Simulation summary

According to r2SCAN, a neutral native La interstitial in orthorhombic La₃Ir₄P₄ in Immm (33-atom cell, from the pure elements) has a formation energy of 4.4 eV.